| Formula | Space group | System | Functional | Remark | Result |
|---|---|---|---|---|---|
| zinc-blende cadmium telluride | F-43m | V_Cd, most stable geometry for each charge state | HSE | not checked against measurements | relaxation volume in charge state 0 -5.8 Å³; lower bound over defect orientations of the formation energy change per unit tensile biaxial strain in the (001) plane, defect charge 0 -16 meV/%; largest (most positive or least negative) strain derivative of the formation energy among defect orientations, (001) biaxial tension, q = 0 62 meV/%; dE_f/dε for uniaxial stress ∥ [110] (ε > 0 in tension, q = 0, min. over orientations) -8 meV/%; strain sensitivity of the defect formation energy under [110] uniaxial tensile stress, signed maximum over orientations (q = 0) 46 meV/% |
| Ru on the Cu site at the (112)[1-10] symmetric tilt grain boundary in θ-CuAl2 | - | lowest-energy site, one solute atom per 0.83 nm² | r²SCAN | - | solute-to-nearest-Al distance for the Ru solute 2.46 Å; solute-to-nearest-Cu distance for the Ru solute 2.60 Å; Voronoi atomic volume of segregated Ru 12.4 Å³ |
| clean Al(100) surface after uptake of 6.3 S atoms/nm² | - | removal of one surface atom as Al(g), 1.27 nm² slab cell | rev-vdW-DF2//r2SCAN+rVV10 | not checked against measurements; a rebuilt layer, which a real surface needn't reach; an upper bound | energy of removal at the most favourable site found, using surface ligands where any are needed 3.88 eV |
| monoclinic zirconium dioxide | P21/c | Bi_Zr, M_tot = 1 μ_B at q = 0, M_tot = 0 μ_B at q = -1 | HSE | one charge is never the lowest (negative U); the host also self-traps holes; such values missed their lab check | spectral width of the emission at T = 0 K (h⁺ capture, initial q = -1) 0.53 eV |
| fivefold-coordinated site on ScF3(100) | - | reaction Sc* + 3 F* + THF(g) → Sc vacancy + ScF3(THF)(g) at a top Sc atom (originally bonded to 5 F), 1.62 nm² slab cell | rev-vdW-DF2//r2SCAN+rVV10 | not checked against measurements; includes a rearrangement of the surface; the vacancy's form may be peculiar to r2SCAN+rVV10 | ΔE_rxn per atom removed (overall reaction) 3.62 eV |
| a 4-atom Nb cluster on α-cristobalite SiO2(101) with 4.9 single silanols per nm² | - | unreacted with the surface | rev-vdW-DF2 | the same calculation in r2SCAN+rVV10 missed its lab check; may include a change of the surface itself; rests on an intact structure that is metastable against reacting with the surface; a lower structure may have been missed; the heaped form may be barely stable, or a saddle | heaped or upright minus flat-lying energy difference 0.43 eV |
| amorphous In-Zn-O with In:Zn = 1:2 | - | O atom (bonded to 4 Zn at 1.94 to 2.04 Å), non-defective cell, melt-quench realization 7 | r²SCAN | such values missed their lab check; a learned potential made the glass; the sign means little, as η is near 1 | electric quadrupole coupling constant C_Q of the O-17 nucleus 1.23 MHz; ηQ 0.90 |
| Ru2Al3 | I4/mmm | dissolved Os, rich limits set by the pure elements or spontaneous vacancies, ignoring other compounds | PBEsol on r2SCAN geometries | the same calculation in r2SCAN missed its lab check; this route is in doubt | Q (V_Ru mechanism, equilibrium, Ru-rich, from the most stable site) 5.48 eV; activation energy for Al-vacancy-mediated diffusion at equilibrium under Ru-rich conditions, referenced to the most stable site 3.33 eV; activation energy for Ru-vacancy-mediated diffusion at equilibrium under Al-rich conditions, referenced to the most stable site 3.80 eV; Q (V_Al mechanism, equilibrium, Al-rich, from the most stable site) 7.24 eV |
| monoclinic gallium(III) oxide | - | H_i-O_i associate, M_tot = 0 μ_B at q = +1, M_tot = 1 μ_B at q = 0 | HISS | one charge is never the lowest (negative U) | mass-weighted lattice relaxation ΔQ between the +1 and 0 charge states 5.17 amu^½ Å; largest atomic displacement between the +1 and 0 charge states 0.68 Å |
| single-layer SnS-type SnSiSe2 with upper Si/Se and lower Sn/Se atoms | - | in a form that is relaxed from a start with the two planes slid opposite ways, and the metals close together between the chalcogens, on the polar form's lattice | DFT-LDA | not checked against measurements | energy referenced to the polar state -205.97 meV per 4-atom cell |
| AlI3* → AlI2* + I* step on Al/Ni-terminated NiAl(110) carrying 3.0 preadsorbed N,N'-dimethylacetamidinate (Me-amd) ligands per nm² | - | 1.64 nm² cell, Me-amd: N,N'-dimethylacetamidinate | harmonic transition-state theory on RPBE//rev-vdW-DF2 | any barrier to entering the layer is left out; no saddle, as the path falls straight to the products; may be too fast, as any rise to the separated fragments isn't counted | log10 of the reactive uptake coefficient at 300 °C, excluding site blocking by the layer -33.3 |
| interstitial H near the interface of Si3N4 on GaN(1-100) | - | 5.8 Å into the GaN from interface 2, bonded to 1 Ga + 1 N at charge +1, bonded to 3 Ga at charge -1 | TASK | one site in one model; the H stays a proton, with its electrons on the stack's own atoms; the same calculation in HSE06 missed its lab check | defect effective U parameter centered on charge state 0 -1.87 eV |
| amorphous Ga-Zn-O with Ga:Zn = 2:1 | - | Ga atom (neighbours O at 1.86, 1.88, 1.92, 2.01, 2.12 and 2.17 Å; nearest metal Ga at 2.93 Å; 3.55 Å from the defect) at interstitial H (charge +1; as a hydroxyl; nearest metals Ga at 2.4 Å, Ga at 2.5 Å, Zn at 2.5 Å, Ga at 2.6 Å and Ga at 3.4 Å) | LAK on r2SCAN geometries | such values missed their lab check; a learned potential made the glass; includes a lasting rearrangement of the glass | ⁷¹Ga C_Q 29.3 MHz; ηQ 0.62 |
| reaction Ir(CH2CH)(C2H4)(acac)* → Ir(C2H4)(acac)* + CH2CH* on Ir(100) | - | acac: acetylacetonate | r2SCAN+rVV10//rev-vdW-DF2 | the same calculation in rev-vdW-DF2 missed its lab check | activation energy from the adsorbed reactant 0.87 eV |
| SiH3SiHSiH3 adsorbed on Co/Si-terminated CoSi(100) precovered with 3.2 Me-amd per nm² | - | 1.56 nm² cell, Me-amd: N,N'-dimethylacetamidinate | r2SCAN+rVV10//rev-vdW-DF2 | the same calculation in rev-vdW-DF2 missed its lab check on clean surfaces; the layer has a lower arrangement that the search missed; the slab's lower magnetic state isn't used; the clean surface's cell may differ in width | E_ads − E_ads(clean surface), positive if weaker 3.90 eV |
| gas-phase electron-impact dissociative ionization e + BCl2(NiPr2) → BCl(NiPr2)⁺ + Cl + 2e | - | - | PBE0-D3(BJ)//ωB97X-D3(BJ) | not checked against measurements | thermochemical threshold Eth(0 K) 10.92 eV |
| amorphous In-Zn oxide (In:Zn = 1:5) | - | Zn atom (neighbours O at 1.91, 1.93 and 2.02 Å; H at 1.71 Å; nearest metal Zn at 2.72 Å; 1.71 Å from the defect) at interstitial H (charge -1; as H on metal; nearest metals Zn at 1.7 Å, In at 1.9 Å, Zn at 2.7 Å, Zn at 2.8 Å and Zn at 3.0 Å) | r²SCAN | not checked against measurements; a learned potential made the glass; usually not the lowest form at this charge; includes a lasting rearrangement of the glass; without the cell's charged background, about 0.2 eV higher per unit of positive charge; with the core hole its sign may differ | Zn 1s binding energy shift in the initial-state approximation, relative to the Zn mean in the pristine film 0.45 eV; Zn 1s binding energy shift without final-state effects, relative to the same atom in the absence of the defect 0.43 eV |
| zinc-blende gallium arsenide | F-43m | Zn_Ga-V_As associate, total spin moment of 1 μB in the +1 charge state and 0 μB in the 0 charge state, with a metastable structure in the 0 charge state | HISS | one charge is never the lowest (negative U); one vibration describes it poorly; from an extrapolated curve; such values missed their lab check | Huang–Rhys factor S for relaxation in charge state +1 from the geometry of charge state 0 81 |
| amorphous In-Zn-O with In:Zn = 2:1 | - | Zn atom (bonded to 4 O at 1.91 to 1.98 Å), non-defective cell, melt-quench realization 4 | HSE06 on r2SCAN geometries | such values missed their lab check; a learned potential made the glass | ⁶⁷Zn quadrupolar coupling constant C_Q -12.8 MHz |
| amorphous In-Ga-Zn oxide (In:Ga:Zn = 1:4:1) | - | Ga atom (bonded to 4 O at 1.82 to 1.89 Å) (the lower in coupling of 2 such), defect-free, quenched sample 6 | r²SCAN | such values missed their lab check; a learned potential made the glass | ⁷¹Ga C_Q -21.5 MHz; ηQ 0.62 |
| gas-phase dissociative ionization e⁻ + PtHMe(cod) → PtMe(cod)⁺ + H + 2 e⁻ | - | cod: 1,5-cyclooctadiene | ωB97M-V//ωB97X-D3(BJ) | not checked against measurements | thermochemical threshold Eth(0 K) 9.40 eV |
| Re(0001) with 3.8×10¹⁴ cm⁻² Br adsorbed on the terrace | - | etch step *ReBr3 + *Br → ReBr4(g) (the Re is an adatom, and takes Br from the terrace), 1.05 nm² slab cell | RPBE//r2SCAN+rVV10 | not checked against measurements; a structure isn't fully relaxed; other bonds change too | reaction barrier 0.36 eV |
| oxidative addition Pt(CH3)2(CO)(g) + SiH2Cl2(g) → Pt(SiH2Cl)(CH3)2Cl(CO)(g) | - | - | ωB97X-D3(BJ) | - | entropy of reaction at 298 K and 1 bar -176.7 J/(mol K); ΔZPVE from reactants to products 7.1 kJ/mol |
| 4H-silicon carbide | P63mc | C_Si-Mg_Si associate, polytype: 4H, defect charge: +1, total spin: 3/2, sites: hexagonal Si and quasi-cubic Si, approx. defect point group: Cs | PBEsol on HSE06 geometries | - | N↑ − N↓ summed over all C atoms 2.70 electrons; N↑ − N↓ summed over all Mg atoms 0.08 electrons; N↑ − N↓ summed over all Si atoms 0.22 electrons |
| single Zn atom on freestanding 1T-HfS2 monolayer with two S vacancies at nearest sites on opposite faces | - | at its most stable site | r2SCAN+rVV10 | - | distance from the sheet's mid-plane 1.81 Å; QB(Zn) -0.06 e; r_min(Zn–Hf) 2.93 Å |
| monoclinic HfO2 | P21/c | Lu on Hf's site next to Sn on Hf's site, charge 0, spin 1/2, about C1 symmetry, nucleus: O with 3 Hf at 2.05 to 2.13 Å, 2.76 Å from the atom with the most spin | PBEsol on HSE06 geometries | - | isotropic part of the ¹⁷O hyperfine tensor -2.22 MHz; ¹⁷O anisotropic HFCC A_aniso (A∥ = A_iso + 2A_aniso) -5.95 MHz; spin-up minus spin-down electron count in the atom's Voronoi cell 0.037 electrons |
| HfZrO4 | Pc | Mg on Hf's site next to Sc on Hf's site, an ordered alloy, in its lowest form at each charge | DD-r2SCAN | not checked against measurements | relaxation volume (charge state -1, electron reservoir at the VBM) 3.2 Å³; relaxation volume for q = -1, EF at the CBM 1.0 Å³; ∂E^f/∂ε_biax, (001) plane, tensile ε > 0, q = -1, EF = VBM 31 meV/%; dE_f/dε (uniaxial stress ∥ [100], tensile ε > 0, q = -1, EF = E_VBM) 79 meV/% |
| wurtzite gallium nitride | P63mc | P_N-P_N associate, charge +2, Cs symmetry, local vibrational mode: the highest of 4, mainly a stretch of Ga-P, in a phonon gap | HSE06 at r2SCAN's lattice | its lab check passed, but had no case like this | harmonic vibrational frequency 484 cm^-1 |
| amorphous phase of In-Ga-Zn-O with 1:3:2 cation stoichiometry | - | Zn atom (bonded to 3 O; to 4 O without the defect; 3.22 Å from the defect) at interstitial H (charge -1; as a hydroxyl; nearest metals Ga at 2.5 Å, Zn at 2.5 Å, Zn at 2.6 Å, Ga at 2.7 Å and In at 2.9 Å) | LAK on r2SCAN geometries | such values missed their lab check; a learned potential made the glass; metals trap two of the electrons, and in HSE06 such forms are almost never as stable as charge +1; includes a lasting rearrangement of the glass | ⁶⁷Zn quadrupolar coupling constant C_Q 28.1 MHz |
| sapphire (aluminum oxide) | - | C_O-Y_Al associate, charge +1, spin 1/2, about C1 symmetry, nucleus: Al with 5 O at 1.84 to 1.99 Å and 1 C at 1.98 Å, 1.98 Å from the atom with the most spin | r2SCAN on HSE06 geometries | a lower, rearranged state exists; the isotropic part lacks core polarization | isotropic ²⁷Al HFCC -37.5 MHz; b(²⁷Al) = (A∥ − A_iso)/2 0.66 MHz |
| 2H-WS2 | P63/mmc | Ti on W's site, net spin 0 μB at charge 0 and 1 μB at charge -1 | HSE | - | mass-weighted lattice relaxation ΔQ between the 0 and -1 charge states 0.35 amu^½ Å; largest atomic displacement between the 0 and -1 charge states 0.01 Å |
| CoSi2(111) (bare, Si-Co-Si termination) | - | O atom (bonded to C and Ti) of intact adsorbed Ti(OMe)4, θ = 0.91 nm⁻² | PBEsol ΔSCF on r2SCAN+rVV10 geometries | not checked against measurements; the hole is probably overscreened in this small cell | core-level O 1s binding-energy shift (relative to O bonded to C and Ti in gaseous Ti(OMe)4, after adding the adsorbate-free surface's work function) -0.07 eV |